Computed values

monoclinic Hg₂Te₃O₈ [C2/c, No. 15]; HSE; enthalpy of formation: -0.69 eV/atom
TlErP2Se6 [P21]; r2SCAN+rVV10; enthalpy of formation: -0.75 eV/atom
tetragonal Na₄PtH₄ [I4/m, No. 87]; r2SCAN+rVV10; enthalpy of formation: -0.26 eV/atom
tetragonal GeP [P4/mmm, No. 123]; r²SCAN; enthalpy of formation: 0.13 eV/atom; vs experiment: GeP (C2/m): formation enthalpy -21 kJ/mol (298.15 K)
tetragonal CaNiBN [P4/nmm, No. 129]; r2SCAN+rVV10; enthalpy of formation: -1.01 eV/atom
tetragonal Ca₂Bi [I4/mmm, No. 139]; r²SCAN; enthalpy of formation: -0.93 eV/atom
orthorhombic ScIrSi₂ [Pnma, No. 62]; r²SCAN; enthalpy of formation: -0.94 eV/atom
LaCuSe2 [P21/c]; r²SCAN; enthalpy of formation: -1.54 eV/atom
Heusler Ru2TiSn [Fm-3m]; r²SCAN; enthalpy of formation: -0.65 eV/atom
trigonal Bi₂InAlSe₆ [P3m1, No. 156]; optB86b-vdW; enthalpy of formation: -0.49 eV/atom
Li7NbTe2 [P4/nmm]; r²SCAN; enthalpy of formation: -0.65 eV/atom
tetragonal NaLiIn₂ [P4/mmm, No. 123]; r2SCAN+rVV10; enthalpy of formation: -0.20 eV/atom
MgRu2Al2 [I4/mmm]; r²SCAN; enthalpy of formation: -0.45 eV/atom
tetragonal ScNi₂Si₂ [I4/mmm, No. 139]; GGA-PBE; enthalpy of formation: -0.80 eV/atom
tetragonal CaFe₂P₂ [I4/mmm, No. 139]; GGA-PBE; enthalpy of formation: -0.87 eV/atom
RbSn2BrF4 [Fmm2]; r2SCAN+rVV10; enthalpy of formation: -2.25 eV/atom